Simulation summary

Task: estimate the r2SCAN+U result for Ni7CrNb16O48 (space group C2, no. 5).
Answer: density 5.59 g cm⁻³ and ΔE vs. competing phases 7 meV/atom

Task: estimate the DFT (r2SCAN) result for Sr2RhSn (space group Amm2, no. 38).
Answer: density 5.30 g cm⁻³, ΔE vs. competing phases 127 meV/atom, cohesive energy 3.59 eV per atom and DOS(E_F) 0.62 per eV per atom

Q: What does DFT-LDA give for Sc3HfC3 (space group I4132)?
A: The density is 5.90 g cm⁻³, the ΔE vs. competing phases is 45 meV/atom and the DOS(E_F) is 0.57 per eV per atom.

Task: estimate the DFT (r2SCAN) result for SrNi2AlSi (space group P4/nmm, no. 129).
Answer: density 4.74 g cm⁻³, ΔE vs. competing phases 34 meV/atom, cohesive energy 4.44 eV per atom and DOS(E_F) 0.51 per eV per atom